DFT results

(1 0 0) Co2PtPd surface (space group P4/nmm), thickness t = 6.6 Å by DFT-HSE06 → total magnetic moment per atom 1.3 μ_B/atom
(1 1 0) FePd4 surface (space group I4/m), thickness t = 4.3 Å by DFT-PBEsol → total magnetic moment per atom 0.9 μ_B/atom